Calculated properties

[one-shot HSE06 on r2SCAN+rVV10 orbitals and geometries] freestanding Al₂O₃ thin film with (001) surfaces and 6 cation layers derived from the bulk θ structure (C2/m), Miller indices based on a 11.8 × 2.9 × 5.6 Å unit cell, relaxed in-plane lattice constants, areas taken before relaxation, unpassivated (remark: not checked against measurements; the k-mesh can miss a band edge): ionization energy averaged over both surfaces = 9.50 eV, electron affinity χ (two-surface average) = 4.54 eV
[r2SCAN] 3C-silicon carbide (#216), complex of H in an interstitial position and a C vacancy, 3C polytype, charge 0, C2v symmetry, local vibrational mode: the 2nd highest of 2, a bend or wag of H across its bonds to Si and Si: harmonic frequency ω = 1054 cm^-1
[ωB97X-D3(BJ)] transition state of the gas-phase abstraction reaction between Ti(CH₃)Cl₃ and CH₃ to give Ti(CH₂)Cl₃ and CH₄, on the doublet potential energy surface: magnitude of the imaginary vibrational frequency = 1575 cm^-1, overall charge on the first reactant's atoms by Hirshfeld (stockholder) partitioning = -0.07 e, total spin population on the atoms of the first reactant = 0.46
[PBEsol ΔSCF on r2SCAN+rVV10 geometries] clean Ir(111), surface Ir atom (bonded to 9 Ir, and to 2 C of the adsorbate; 0.2 Å above the adsorbate-free surface's top heavy atom) beside intact adsorbed (1,3-cyclohexadiene)(methylcyclopentadienyl)iridium, surface concentration Γ = 0.98 nm⁻² (remark: its lab check passed, but had no case like this; partly dissociated, with a bond stretched by over 18%): E_B(Ir 4f7/2) (E_F = 0, calibrated to one experimental line) = 60.65 eV, Ir 4f7/2 chemical shift referenced to the substrate's own Ir 4f7/2 line = -0.16 eV
[HSE06] aluminum nitride, complex of a Zn dopant on an Al site and a Ti dopant on an Al site, charge -1, spin 1/2, about Cs symmetry, nucleus: Al with 4 N at 1.87 to 1.91 Å, 3.19 Å from the atom with the most spin, mean of 2 alike (remark: the isotropic part lacks core polarization): isotropic ²⁷Al HFCC = 9.45 MHz, ²⁷Al anisotropic hyperfine constant b (A∥ = a + 2b) = 0.92 MHz
[transition-state theory on RPBE with r2SCAN+rVV10's prefactor] isolated Pt adatom on Ag(111) at an A step (square microfacet) (remark: the same calculation in r2SCAN+rVV10 missed its lab check on barriers; the adatom is metastable, as it's lower once it enters or rearranges the surface; only a scale, as the barrier is under 3 kT): single-path rate of terrace migration by hopping at 100 °C = 9.5e+10 s⁻¹, single-path rate of terrace migration by hopping at 250 °C = 2e+11 s⁻¹, single-path rate of terrace migration by hopping at 400 °C = 3.1e+11 s⁻¹
[r2SCAN+rVV10] shorted ZrO₂ FeCAP (Pca21 phase, (001) orientation) with RuAl(110) on both sides, 8 cation planes thick, CsCl-type RuAl strained to fit the film, abrupt single-domain model, polarization counted from cubic fluorite, polarized from bottom to top, with one O moved from the film's outermost layer into the electrode at the bottom interface, one per 80 Å², neutral cell, planes counted from the interface that the polarization points away from (remark: not checked against measurements): cation–anion polar displacement along the film normal in cation plane 2 = 0.30 Å, cation–anion polar displacement along the film normal in cation plane 3 = 0.31 Å, cation–anion polar displacement along the film normal in cation plane 4 = 0.32 Å, cation–anion polar displacement along the film normal in cation plane 5 = 0.32 Å, cation–anion polar displacement along the film normal in cation plane 6 = 0.33 Å, cation–anion polar displacement along the film normal in cation plane 7 = 0.33 Å
[LAK on r2SCAN geometries] In-Ga-O in the amorphous phase (In:Ga at. ratio 2:1), O atom (bonded to 2 In and 1 Ga; 3.08 Å from the defect) at interstitial H (charge -1; as a hydroxyl; nearest metals Ga at 2.4 Å, In at 2.6 Å, Ga at 2.8 Å, In at 3.0 Å and In at 3.1 Å) (remark: such values missed their lab check; a learned potential made the glass; metals trap two of the electrons, and in HSE06 such forms are almost never as stable as charge +1): electric quadrupole coupling constant C_Q of the O-17 nucleus = 5.25 MHz
[transition-state theory on RPBE with r2SCAN+rVV10's prefactor] isolated Nb adatom on Re(0001) at an A step (square microfacet) (remark: the same calculation in r2SCAN+rVV10 missed its lab check on barriers; the prefactor is assumed, and may be tenfold off): exchange rate per path for step descent at 25 °C = 64 s⁻¹, exchange rate per path for step descent at 100 °C = 8700 s⁻¹, exchange rate per path for step descent at 250 °C = 2.3e+06 s⁻¹, exchange rate per path for step descent at 400 °C = 5.1e+07 s⁻¹
[LDA on r2SCAN+rVV10 geometries] free-standing (100) slab of polar orthorhombic (Pca21) HfO₂ with 6 cation layers, polar c axis, 1×2 surface cell (51 Å²), unpassivated, 2 In_Hf + 1 V_O per cell, In in the subsurface (second) cation layer (remark: the same calculation in r2SCAN+rVV10 missed its lab check; the doped film is only metastable with the dopants in the middle; includes a rearrangement of a face with the dopants in the middle): segregation energy of indium relative to the middle of the film, negative if favourable = -0.177 eV per In
[r2SCAN] a-SiOₓ, x = 1.75, with a single Mo interstitial, in charge state +1, mean value across supercells (remark: the glass is a bond-switching model): saddle-point net spin moment for migration = 5 μ_B, d_NN(Mo) at the migration transition state = 2.30 Å, glass strain energy at the top of the migration barrier = 0.51 eV
[harmonic transition-state theory on r2SCAN+rVV10//rev-vdW-DF2] Si₂H₆* → SiH₃SiH₂* + H* on CoSi(100) (Co/Si-terminated) with 3.2 nm⁻² of preadsorbed N,N'-dimethylacetamidinate, 1.56 nm² cell, Me-amd: N,N'-dimethylacetamidinate (remark: the same calculation in rev-vdW-DF2 missed its lab check on clean surfaces' barriers; it may split as it lands; the layer has a lower arrangement that the search missed; the slab's lower magnetic state isn't used): log10(k_1/s⁻¹), forward step, T = 200 °C = 12.4, log10(k_1/s⁻¹), forward step, T = 300 °C = 12.5, log10(k_1/s⁻¹), forward step, T = 400 °C = 12.7
[r2SCAN on r2SCAN+rVV10 geometries] chlorinated rutile TiO2(110), with 2.6 terminal Cl and 2.6 bridging Cl per nm², C atom (bonded to 3 H and C) of intact adsorbed EtSH, surface concentration Γ = 0.87 nm⁻²: net Bader charge of the carbon atom in the ground state = 0.06 e, Bader charge of C with the core hole (hole charge included) = -1.10 e, number of electrons gained by the adsorbate on core-hole formation from Bader analysis, which overestimates the charge transfer = 0.14
[r2SCAN-D4//ωB97X-D3(BJ)] gaseous BH(tBu)2, name: bis(tert-butyl)borane (remark: this method's mean absolute error is over its lab check's limit): ionisation energy (vertical) = 8.95 eV
[binary-encounter-Bethe (BEB) theory on G0W0 levels//ωB97X-D3(BJ)] gaseous AlCl2(OiPr), name: dichloro(isopropoxo)aluminium (remark: not checked against measurements): total electron-impact ionization cross section at 100 eV = 18.7 Å², total electron-impact ionization cross section at 200 eV = 14.7 Å², total electron-impact ionization cross section at 500 eV = 8.55 Å², total electron-impact ionization cross section at 1000 eV = 5.16 Å²
[r2SCAN] In-Ga-O in the amorphous phase (In:Ga at. ratio 1:5), O atom (bonded to 1 In and 2 Ga; 2.73 Å from the defect) at interstitial H (charge -1; as H on metal; nearest metals Ga at 1.6 Å, In at 2.0 Å, In at 3.3 Å, Ga at 3.4 Å and Ga at 3.5 Å) (remark: not checked against measurements; a learned potential made the glass; usually not the lowest form at this charge; without the cell's charged background, about 0.2 eV higher per unit of positive charge; with the core hole its sign may differ): initial-state ΔBE(O 1s) vs. the O mean in the defect-free film = 0.03 eV, O 1s binding energy shift without final-state effects, relative to the same atom in the absence of the defect = -0.25 eV
[harmonic transition-state theory on RPBE//rev-vdW-DF2] the reaction Mo(N(CH3)2)4* → Mo(N(CH3)2)3* + N(CH3)2* on Mo(110) precovered with 5.7 CH3 per nm², 1.75 nm² cell (remark: may be too fast, as any rise to the separated fragments isn't counted; the reactant is unbound in this method, so this means little): log10(k_1/s⁻¹), forward step, T = 200 °C = 5.5, log10(k_1/s⁻¹), forward step, T = 300 °C = 6.7, log10(k_1/s⁻¹), forward step, T = 400 °C = 7.6
[r2SCAN+rVV10] β-Si₃N₄(0001) with NH₂ and NH coverages of 6.0 and 6.0 nm⁻², band of the scissor of NH2 bonded to Si (7 modes per cell) at the reacting site before the step N-H* + HfI4 → N-HfI3* + HI, lateral cell size 1.5 nm² (remark: such values missed their lab check in r2SCAN+rVV10): ω_harm (lowest mode of the band) = 1522 cm^-1, harmonic wavenumber of the highest mode in the band = 1540 cm^-1, harmonic vibrational wavenumber for light polarised along the surface normal = 1540 cm^-1, harmonic frequency ω as probed by a surface-parallel IR field = 1523 cm^-1
[r2SCAN+rVV10] Q³ α-cristobalite SiO₂(101) surface (4.9 SiOH nm⁻²), band of the Mg-O stretch of OH2 bonded to Mg (one mode per cell) at the reacting site before the step Mg-O-H* + Hf(NMe2)4 → Mg-O-Hf(NMe2)3* + HNMe2 (earlier: MgCp2 binds at O-H and loses Cp as CpH, then H2O replaces the grafted group's Cp with OH, releasing CpH), lateral cell size 1.6 nm² (remark: other bonds also changed, which the equation doesn't show): average interatomic distance in the bonds that stretch = 1.992 Å, longitudinal interatomic force constant (Cartesian IFC) of the bond = 6.4 eV/Å²
[DD-r2SCAN] hexagonal La2O3 (P-3m1), Fe on La's site, net spin 5 μB at charge 0 and 4 μB at charge -1 (remark: the carrier changes its orbital on the way; one vibration describes it poorly; such barriers missed their lab check, and real ones can be far lower): Marcus-theory energy barrier to electron capture, initial charge 0 = 0.08 eV
[PBEsol on r2SCAN geometries] ZrN (Fm-3m), Cd on N's site (remark: not checked against measurements): solution energy of Cd relative to bulk Cd and N₂ = 9.52 eV
[optB88-vdW on rev-vdW-DF2 geometries] bare GaN(10-10), ordered monolayer of the phosphonic acid C11H25O4P (R-PO(OH)2 → RPO3H* + H*, R = 11-hydroxyundecyl, H* on a surface anion), 3.04 molecules per nm², 1 per cell (remark: not checked against measurements; protons moved, so the layer isn't quite the equation's product): grafting energy per molecule from the vapour onto the ungrafted surface (favourable when negative) = -6.57 eV
[PBEsol on r2SCAN+rVV10 geometries] isolated slab with 6 metal-atom layers built from bulk antipolar Pbca ZrO₂ in the (100) orientation, indexing cell 10.1 Å × 5.3 Å × 5.1 Å, O-to-NH substitution density of 2 per 27 Å² per side (remark: not checked against measurements; the bare film is only metastable): ΔE_rxn of the bare slab with NH₃, evolving H₂O, per O exchanged for NH (negative if exothermic) = 0.800 eV
[ωB97X-D3(BJ)] the product complex of the gas-phase silylation Sc(Me-amd)Cp2 + SiH4 → Sc(Me-amd)(SiH3)Cp + CpH, singlet; Me-amd: N,N'-dimethylacetamidinate: relative entropy at 298 K and 1 bar (vs. separated reactants) = -135.1 J/(mol K), overall charge on the first reactant's atoms by Hirshfeld (stockholder) partitioning = 0.27 e
[r2SCAN] amorphous mixed oxide of indium, gallium and zinc in the atomic proportions 1:2:1, Ga atom (bonded to 5 O; 3.70 Å from the defect) at an O vacancy holding one H (charge -1; as H on metal; the missing O was bonded to 1 In and 2 Zn; nearest metals Zn at 1.7 Å, Zn at 1.9 Å, In at 2.3 Å, Ga at 3.3 Å and Ga at 3.7 Å) (remark: such values missed their lab check; a learned potential made the glass; metals trap two of the electrons, and in HSE06 such forms are almost never as stable as charge +1; the sign means little, as η is near 1): ⁷¹Ga quadrupolar coupling constant C_Q = -15.3 MHz, EFG asymmetry parameter η = 0.90
[LC-ωPBE-D3(BJ)/SMD//B3LYP-D4] Si-Si bond rupture of SiHF-Si under attack by HF₂⁻ (with NH₄⁺) in aqueous solution, on an edge of a ten-atom cage of silicon with H caps, as on a (100) face (cluster model), associative mechanism, 3 additional explicit waters, preformed etchant complex at 1 mol/L (remark: this method missed its lab check; no saddle was found, so a constrained structure stands in for it): Gibbs energy change from the separated reactants to transition state 2 (Si–Si bond scission) at 25 °C = 79.3 kJ/mol
[HISS] Si vacancy with 4 N in place of 4 C beside it near the interface of SiO2 on the polar faces of 4H-SiC, in the 4H-SiC, 3.2 Å away from interface 1 with SiO₂, Si face (0001) (remark: one site in one model; the defect moves or rebonds away from this site; not checked against measurements): passivation reaction energy (negative if exothermic) exchanging atoms with N2 molecules and graphite (Fermi level at mid-gap of 4H-SiC) = -13.05 eV
[PBEsol] OH-functionalized Si(111) surface with one group bonded to each top-layer Si, band of the antisymmetric C-H stretch of CH3 bonded to Si (6 modes per cell) at the reacting site after the step O-H* + SiMe3(NMe2) → O-SiMe3* + HNMe2, lateral cell size 1.2 nm² (remark: not checked against measurements; an idealized termination; the product may have lower forms; rough, from few k-points): in-plane IR intensity per cell (x + y) = 43 km/mol
[ωB97M-V/SMD//B3LYP-D4] second transition state in the aqueous cleavage of the Si-Si bond of SiH2-SiH2 in the ring SiH2(SiH2)5 (a cluster model of amorphous silicon) by HF, 3 further explicit waters, etchant at 1 mol/L, associative path; at this point: Si-Si breaks and H transfer: Wiberg bond index of the Si–Si bond to the leaving group = 0.09, charge of the central Si in Knizia's intrinsic atomic orbital scheme = 0.89 e, q_IAO(leaving Si) = -0.19 e
[r2SCAN+rVV10//rev-vdW-DF2] MoCl₄ on Si-terminated tetragonal MoSi₂(112) in the presence of preadsorbed molybdenum (19.4 × 10¹⁴ atoms/cm²), simulation cell of 1.24 nm² in the surface plane (remark: the same calculation in rev-vdW-DF2 missed its lab check on clean surfaces; an adsorbed state may be short-lived; it may split as it lands): adsorbate binding energy (negative = attractive) = -7.98 eV
[r2SCAN ΔSCF] monoclinic HfO2 (P21/c), Lu on Hf's site next to Y on Hf's site, charge 0, atom: O with 1 O at 1.50 Å, 1 Hf at 2.20 Å, 1 Lu at 2.20 Å and 1 Y at 3.02 Å, 2.2 Å from the defect (remark: such values missed their lab check; less sure, as charge may have moved towards the hole): O 1s XPS chemical shift vs. the equivalent site in the defect-free crystal = 2.45 eV, ΔE_B(O 1s) relative to the perfect-crystal O site average = 2.21 eV, core-hole screening component of the oxygen 1s XPS chemical shift vs. the same crystallographic site in the defect-free crystal = 0.01 eV
[LC-ωPBE-D3(BJ)/SMD//B3LYP-D4] HF₂⁻ attack on a GeH₂F-SiH₃ cluster representing SiGe with Ge–Si bond rupture in aqueous medium, microsolvated by 3 extra waters, 1 mol/L etchant, associative route (remark: this method missed its lab check; rough, as its top isn't a saddle; ωB97M-V's barriers for Ge and SiGe are far above those from measured etch rates): Gibbs free energy barrier at 25 °C (largest rise from the reactants or any preceding minimum) = 168.3 kJ/mol, base-10 logarithm of the per-bond Eyring rate in s⁻¹ at 25 °C and an etchant concentration of 1 mol L⁻¹ = -16.7